r²SCAN predicts that SnLi₂S₃ (C2/c) has a Li rms displacement from equilibrium along a, ⟨u_a²⟩^(1/2), at 298 K of 0.174 angstrom, a square root of the b-axis mean-square displacement of Li at 298 K of 0.177 angstrom, a root-mean-square displacement of lithium along the c axis at 298 K of 0.169 angstrom, a Sn rms displacement from equilibrium along a, ⟨u_a²⟩^(1/2), at 298 K of 0.082 angstrom, a square root of the b-axis mean-square displacement of Sn at 298 K of 0.082 angstrom and a root-mean-square displacement of tin along the c axis at 298 K of 0.095 angstrom.
r2SCAN+SOC gives holes in Ba3ScTe5 (P63/mcm) (remark: The undoped crystal's own electrons and holes change the coefficient by 10 μV/K or more up to 10²⁰ per cm³ at 300 K, up to 10²¹ at 600 K and up to 10²¹ at 900 K, and the second set's often at heavier doping and lower temperature too. Those values, of which some even have their sign reversed, hang on the overlap, and on giving electrons and holes the same relaxation time. r2SCAN can close a real gap. HSE06 gives these bands no gap) a Seebeck coefficient α for a doping density of 1e+18/cm³ at 900 K of 3 μV/K, a Seebeck coefficient α for a doping density of 1e+19/cm³ at 900 K of 3 μV/K, a Seebeck coefficient α for a doping density of 1e+20/cm³ at 900 K of 2 μV/K and a Seebeck coefficient α for a doping density of 1e+21/cm³ at 900 K of -2 μV/K.